DFT results

Task: estimate the DFT (r2SCAN) result for Zn3Pt2Rh in No. 123.
Answer: imaginary dielectric function ε2 (interband only) at 0.5 eV 47, imaginary dielectric function ε2 (interband only) at 0.75 eV 39, imaginary dielectric function ε2 (interband only) at 1 eV 30, imaginary dielectric function ε2 (interband only) at 1.25 eV 28, imaginary dielectric function ε2 (interband only) at 1.5 eV 26 and imaginary dielectric function ε2 (interband only) at 2 eV 19

Task: estimate the DFT (r2SCAN) result for La2YPd9 in P4/mmm.
Answer: imaginary dielectric function ε2 (interband only) at 0.5 eV 7.2, imaginary dielectric function ε2 (interband only) at 0.75 eV 1.6, imaginary dielectric function ε2 (interband only) at 1 eV 0.75, imaginary dielectric function ε2 (interband only) at 1.25 eV 0.55, imaginary dielectric function ε2 (interband only) at 1.5 eV 1.8 and imaginary dielectric function ε2 (interband only) at 2 eV 20